Computed values

| crystal | space group | functional | remark | energy relative to the composition-weighted average of Y4P2Se3 and Y4P2S3 in their P-43m forms [meV atom⁻¹] |
|---|---|---|---|---|
| P2 S2 Se1 Y4 | P-42m | HSE | doubtful: it includes the strain energy of another functional's geometry | 0.644 |